Computed values

## In-Ga-Zn oxide (amorphous, 2:1:2 metal atomic ratio), O atom (of a hydroxyl; neighbours Zn at 2.03 Å (which has 4 O), In at 2.15 Å (6 O), In at 2.29 Å (6 O); H at 1.011 Å; 1.01 Å from the defect) at interstitial H (charge +1; as a hydroxyl; nearest metals In at 2.6 Å, Zn at 2.7 Å, In at 2.7 Å, Ga at 2.7 Å and In at 3.0 Å)
LAK ΔSCF on r2SCAN geometries results
remark: a learned potential made the glass; without the cell's charged background, about 0.2 eV higher per unit of positive charge
O 1s XPS binding energy shift vs. the mean over O atoms in the defect-free film: 1.36 eV

## amorphous Al2O3 film on amorphous InGaZnO4, O atom (bonded to 3 Al at 1.75 to 2.02 Å; 2.8 Å from the defect's centre; 3.1 Å into the amorphous Al2O3 from the interface) at an O vacancy (charge 0; 2.0 Å into the amorphous Al2O3 from the interface) in a stack
r2SCAN ΔSCF on HSE06 geometries results
remark: atoms' shifts narrowly missed their lab check; one small model of the interface; includes a wider rearrangement of the stack; not converged with the cell's size
O 1s core-level shift with respect to the mean binding energy in the interior of a-Al2O3 without the defect: 0.04 eV

## hydroxylated m-HfO2(-111) surface with terminal OH, bridging OH and H2O coverages of 2.3, 2.3 and 2.3 nm⁻², O atom (bonded to C, and to Hf of the surface) of intact adsorbed acetic acid, adsorbed at a surface density of 0.76 × 10¹⁴ per cm²
PBEsol ΔSCF on r2SCAN+rVV10 geometries results
remark: not checked against measurements; at best metastable, as a reacted form is lower
O 1s binding energy shift relative to O bonded to C in gas-phase AcOH: -0.81 eV

## (110) silicon with a nitrided SiO2 dielectric, O atom (bonded to 2 Si at 1.62 Å with an angle of 128°; 3.1 Å from the defect's centre; 2.1 Å into the amorphous SiO2 from the interface) at an N dangling bond (backed by two Si) with O in place of the N (charge 0; 0.1 Å into the amorphous SiO2 from the interface) in a stack
HSE06 ΔSCF results
remark: atoms' shifts narrowly missed their lab check; one small model of the interface
O 1s core-level shift with respect to the mean binding energy in the interior of a-SiO2 without the defect: -0.31 eV

## In-Ga-Zn oxide (amorphous, 3:2:1 metal atomic ratio), O atom (of a hydroxyl; neighbours Ga at 1.88 Å (which has 4 O), Zn at 2.07 Å (5 O); H at 0.969 Å; 0.97 Å from the defect) at interstitial H (charge +1; as a hydroxyl; nearest metals Ga at 2.4 Å, Zn at 2.5 Å, Ga at 2.8 Å, Zn at 2.9 Å and Ga at 3.1 Å)
LAK ΔSCF on r2SCAN geometries results
remark: a learned potential made the glass; without the cell's charged background, about 0.2 eV higher per unit of positive charge
O 1s XPS binding energy shift vs. the mean over O atoms in the defect-free film: 1.74 eV

## cubic Y2O3 (space group Ia-3), Al on Y's site next to Zr on Y's site, charge +1, on the Y site with 6 O at 2.28 Å and the Y site with 6 O at 2.25 to 2.33 Å, atom: O with 1 Zr at 2.05 Å and 2 Y at 2.22 to 2.26 Å, 2.1 Å from the defect
PBEsol ΔSCF on r2SCAN geometries results
remark: such values missed their lab check
O 1s core-level shift relative to the perfect crystal: 0.06 eV

## amorphous SiO2 with 4.1 OH groups/nm², O atom (in C2H7O3Si; bonded to H and Si; donating an H bond to O) of the adsorbed product of the step O-Si(OMe)3* + H2O → O-Si(OH)(OMe)2* + MeOH (earlier: Si(OMe)4 binds at O-H and loses OMe as MeOH), adsorbed at a surface density of 0.69 × 10¹⁴ per cm²
r2SCAN ΔSCF on r2SCAN+rVV10 geometries results
remark: not checked against measurements; one small patch, and a learned potential made the glass; the surface is metastable, as it has a lower form; the product may have lower forms
O 1s CLS relative to O coordinated to 2 H in an isolated H2O molecule: -1.90 eV
O 1s BE shift, initial-state part (reference: O bonded to 2 H in gas-phase H2O): 0.12 eV
final-state term of ΔBE(O 1s) vs. gas-phase H2O (reference O bonded to 2 H): -2.02 eV

## amorphous Al2O3 on bixbyite In2O3(001), O atom (bonded to 1 H at 0.99 Å and 2 In at 2.26 to 2.30 Å; bonded to the added H; 4.5 Å into the bixbyite In2O3 from the interface) at Mg on In's site with added H (charge 0; 3.8 Å into the bixbyite In2O3 from the interface) in a stack
PBEsol ΔSCF on HSE06 geometries results
remark: atoms' shifts narrowly missed their lab check; one small model of the interface
core-level O 1s binding-energy shift (relative to the mean line inside the bixbyite In2O3 without the defect): 1.34 eV
initial-state part of the O 1s shift (relative to the mean line inside the bixbyite In2O3 without the defect): 0.56 eV
final-state (screening) part of the O 1s shift (relative to the mean line inside the bixbyite In2O3 without the defect): 0.78 eV

## amorphous In-Zn oxide (In:Zn = 2:1), O atom (neighbours In at 2.10 Å (which has 5 O), In at 2.12 Å (4 O), Zn at 2.18 Å (4 O), In at 2.27 Å (5 O); 2.89 Å from the defect) at an O vacancy (charge 0; the missing O was bonded to 3 In and 1 Zn; nearest metals In at 1.2 Å, In at 2.2 Å, In at 2.4 Å, Zn at 2.6 Å and In at 3.6 Å)
r2SCAN ΔSCF results
remark: not checked against measurements; a learned potential made the glass; it may ionize in a larger cell
O 1s XPS binding energy shift vs. the mean over O atoms in the defect-free film: 0.35 eV

## amorphous HfO2 on amorphous InGaZn4O7, O atom (bonded to 1 H at 0.96 Å, 2 Zn at 2.10 to 2.14 Å and 1 In at 2.28 Å; bonded to the added H; 2.5 Å into the amorphous InGaZn4O7 from the interface) at an O vacancy with added 2 H (charge +4; 1.0 Å into the amorphous InGaZn4O7 from the interface) in a stack
HSE06 ΔSCF results
remark: atoms' shifts narrowly missed their lab check; one small model of the interface; includes a wider rearrangement of the stack; the passivant doesn't stay bonded at the defect
O 1s core-level shift with respect to the mean binding energy in the interior of a-InGaZn4O7 without the defect: 2.18 eV

## bare (110)-oriented copper surface, O atom (in ClMoO2; bonded to Mo, and to 2 Cu of the surface) of the adsorbed product of the step MoO2Cl2 → MoO2Cl* + Cl*, adsorbed at a surface density of 0.93 × 10¹⁴ per cm²
PBEsol ΔSCF on r2SCAN+rVV10 geometries results
remark: not checked against measurements; not fully relaxed in its magnetic state; the product may have lower forms
ΔBE(O 1s) vs. O bonded to Mo in MoO2Cl2(g) (adsorbate-free surface work function Φ added): -3.39 eV

## OH-terminated α-Al2O3(0001) with terminal and bridging OH densities of 5.1 and 5.1 nm⁻², respectively, O atom (bonded to H and C; accepting an H bond from O, donating an H bond to O) of intact adsorbed acetic acid, adsorbed at a surface density of 0.73 × 10¹⁴ per cm²
r2SCAN ΔSCF on r2SCAN+rVV10 geometries results
remark: not checked against measurements; a bond of the surface opens
O 1s core-level shift with respect to the O atom bound to H and C in gaseous AcOH: -0.15 eV
initial-state contribution to the O 1s core-level shift relative to O bonded to H and C in gaseous AcOH: 1.38 eV
final-state (screening) part of the O 1s shift relative to O bonded to H and C in gaseous AcOH: -1.53 eV

## In-Ga-Zn oxide (amorphous, 1:3:6 metal atomic ratio), O atom (neighbours Zn at 1.95 Å (which has 4 O), In at 2.11 Å (6 O), In at 2.13 Å (5 O)), quenched, defect-free, sample ID 7
LAK ΔSCF on r2SCAN geometries results
remark: not checked against measurements; a learned potential made the glass
O 1s XPS binding energy shift vs. the mean over O atoms in the defect-free film: -1.22 eV

## amorphous Al2O3 film on amorphous InGaZn4O7, O atom (bonded to 1 H at 0.97 Å and 2 Al at 1.87 to 1.88 Å; bonded to the added H; 2.7 Å into the amorphous Al2O3 from the interface) at an O vacancy with added 2 H (charge +4; 1.6 Å into the amorphous Al2O3 from the interface) in a stack
HSE06 ΔSCF results
remark: atoms' shifts narrowly missed their lab check; one small model of the interface; includes a wider rearrangement of the stack; atoms move off their sites; the passivant doesn't stay bonded at the defect
O 1s core-level shift with respect to the mean binding energy in the interior of a-Al2O3 without the defect: 2.53 eV

## monoclinic ZrO2(010) between TiN(001) electrodes with 5.5 more O per nm², O atom (bonded to 1 Mg at 2.06 Å and 3 Zr at 2.10 to 2.30 Å; bonded to the added Mg; 4.4 Å into the monoclinic ZrO2(010) from the electrode's outer plane) at Mg on Zr's site (3.2 Å into the monoclinic ZrO2(010) from the electrode's outer plane) in a stack
r2SCAN ΔSCF results
remark: atoms' shifts narrowly missed their lab check; one small model of the interface; includes a wider rearrangement of the stack
O 1s core-level shift (CLS) referenced to the same atom in the defect-free cell: -0.19 eV

## a-Ga-Zn-O (cation ratio Ga:Zn = 1:1), O atom (neighbours Ga at 1.81 Å (which has 4 O), Zn at 1.91 Å (4 O), Zn at 1.93 Å (4 O); 3.2 Å from the defect) at an O vacancy holding one H (charge +1; as H on metal; the missing O was bonded to 2 Ga and 1 Zn; nearest metals Ga at 1.8 Å, Ga at 1.9 Å, Zn at 2.6 Å, Zn at 2.9 Å and Ga at 3.3 Å)
HSE06 ΔSCF on r2SCAN geometries results
remark: not checked against measurements; a learned potential made the glass; without the cell's charged background, about 0.2 eV higher per unit of positive charge
O 1s XPS binding energy shift vs. the mean over O atoms in the defect-free film: -0.36 eV